Computed values

At the scalar-relativistic r2SCAN level, an isolated pair of neutral La and Tl atoms (lowest electronic state found, head-on collision, by centre-of-mass energy) (remark: not checked against measurements) shows a r_min at 300 eV of 1.047 angstrom, a r_min at 1000 eV of 0.788 angstrom and a r_min at 3000 eV of 0.580 angstrom.
According to DFT-r2SCAN, the Na_i defect in low quartz (SiO2) (net magnetization 0 μB (q = +1), 1 μB (q = 0)) (remark: one charge is never the lowest (negative U); one vibration describes it poorly; such values missed their lab check) has a mean number of phonons emitted (Huang–Rhys factor) on relaxing in charge state +1 from the charge 0 geometry of 120, an accepting-mode phonon energy ħΩ for charge state +1, along the +1/0 configuration coordinate of 25 meV, an accepting-mode phonon energy ħΩ for charge state 0, along the +1/0 configuration coordinate of 27 meV and a spectral width of the emission at T = 0 K (h⁺ capture, initial q = 0) of 0.71 eV.